DFT results

ordered Mg<sub>0.5</sub>Zn<sub>0.5</sub>Se (R3m, rhombohedral) was studied in DFT-PBEsol, where its mean long-wavelength refractive index equals 2.451.
ordered AlP<sub>0.75</sub>As<sub>0.25</sub> (P-4m2, tetragonal) was studied in DFT-PBEsol, where its mean long-wavelength refractive index equals 2.939.
Within DFT-PBEsol, ordered In<sub>0.5</sub>Sc<sub>0.5</sub>N (P-4m2, tetragonal) is found to have a mean long-wavelength refractive index of 2.624.
BeZnS<sub>2</sub> (P3m1, trigonal) was studied in DFT-PBEsol, where its mean long-wavelength refractive index equals 2.386 and its extraordinary minus ordinary refractive index equals 0.064.